Computed values

Pb2Li2STeF2 (P4mm) by r2SCAN+rVV10 => CBM effective mass 0.30 m_0
MgLaScO4 (Aem2), on the lattice of MgLaLuO4 by DFT-PBEsol => CBM effective mass 1.07 m_0
NiPtO4 (P-3m1), -2% uniaxial strain along [0001] by optB88-vdW (remark: doubtful: the gap is so narrow that the bands may be inverted) => CBM effective mass 1.21 m_0
BaCu2O2 (I41/amd) by DFT-PBEsol => CBM effective mass 0.34 m_0
4H-silicon carbide, +3% shear strain between [1-100] and [11-20] by DFT-r2SCAN => CBM effective mass 0.34 m_0 [measured: unstrained SiC (4H, P63mc): electron mass 0.4 m_e (per valley with 3 valleys, used for Richardson constant on (0001))]
C10H8I2N2Ni (C2/c) by DFT-PBEsol (remark: doubtful) => CBM effective mass 3.15 m_0
YLuH2O2S2 (Pm) by LAK => CBM effective mass 1.32 m_0
NaSbO3 (sodium antimonate) (Cmcm) by optB88-vdW => CBM effective mass 0.46 m_0
Sn2TiO4 (P4_2/mbc), +1.5% uniaxial strain along [110] by mBEEF => CBM effective mass 1.30 m_0
CsPbCO3H (P-6m2), at 1.5 GPa by DFT (LDA) => CBM effective mass 0.09 m_0
Sr2ScAgO6 (Fm-3m) by vdW-DF (remark: doubtful) => CBM effective mass 0.43 m_0
Ti3PtS8 (R-3m) by AK13 => CBM effective mass 0.57 m_0
cubic KTO, +2% biaxial strain in the (110) plane by GLLB-SC => CBM effective mass 0.53 m_0 [measured: unstrained KTaO3 (perovskite, Pm-3m): electron mass 0.8 m_e (density-of-states, Seebeck coefficient)]
ordered InP0.875Sb0.125 (P-4m2) by r2SCAN+SOC => CBM effective mass 0.06 m_0
C28H18P6 (P-1) by MVS (remark: doubtful) => CBM effective mass 0.59 m_0
CdPbO2 (Pmm2), at 8 GPa by DFT (LDA) => CBM effective mass 0.39 m_0
BaSnF6 (Fm-3m), +1.6% biaxial strain in the (111) plane, other dimensions held by DFT (LDA) => CBM effective mass 0.73 m_0
LT-TiPtGe, +2.4% biaxial strain in the (110) plane, other dimensions held by DFT-PBEsol (remark: doubtful) => CBM effective mass 0.54 m_0
LiLaSe2 (R-3m) by AM05 => CBM effective mass 0.46 m_0
ordered Sc2S0.5Se0.5Te2 (Cm) by r2SCAN+D3(BJ) (remark: doubtful) => CBM effective mass 0.60 m_0
HfO2 (hafnia) (Pbcn), -0.75% uniaxial strain along [001] by GLLB-SC => CBM effective mass 1.08 m_0
C2H2N6O4 (P2_1/c), at 6 GPa by r2SCAN+D3(BJ) (remark: doubtful) => CBM effective mass 4.64 m_0
K2SI3Br3 (Fmm2), +2.4% biaxial strain in the (001) plane by DFT-HSE06 => CBM effective mass 0.32 m_0
AlB4N5 (I-4m2) by TASK => CBM effective mass 0.46 m_0
ordered Na0.5Li0.5PbCl3 (R3), on the lattice of NaLiSn2Cl6 by DFT (LDA) => CBM effective mass 1.33 m_0
SnO (stannous oxide) (Pmn2_1), -0.5% biaxial strain in the (100) plane by r2SCAN+rVV10 => CBM effective mass 0.33 m_0
CaBi2O6 (P-31m), +0.5% biaxial strain in the (10-10) plane by DFT-PBEsol => CBM effective mass 0.33 m_0
ordered Ga0.2Al0.8P0.8As0.2 (R3m), +2.4% shear strain between [0001] and [11-20] by DFT-PBEsol => CBM effective mass 0.33 m_0
3C-aluminum nitride by DFT (LDA) => CBM effective mass 0.37 m_0
PbAg2GeO4 (I222), at 16 GPa by DFT-r2SCAN => CBM effective mass 0.70 m_0
C8H32B6CrO2 (P2_1/c), at 6 GPa by DFT-r2SCAN (remark: not the ground state; doubtful: the run may have ended in a false, metastable or unconverged electronic or spin state) => CBM effective mass 9.06 m_0
MgAlInHfO6 (R3) by BLYP => CBM effective mass 0.42 m_0